Task: estimate the PBE result for Ge₃CSi₄O₁₆ (space group C2, No. 5).
Answer: energy relative to the composition-weighted average of GeSiO₄ and CSiO₄ in their C2221 forms 5.193 meV atom⁻¹

Q: What does r2SCAN give for GeC₃Si₄O₁₆ (space group C2, No. 5)?
A: The energy relative to the composition-weighted average of GeSiO₄ and CSiO₄ in their C2221 forms is 15.85 meV atom⁻¹.